HfV2N in P4/nmm / DFT-r2SCAN / lowest ω_opt(Γ) (< 0 if imaginary): 81.40 cm⁻¹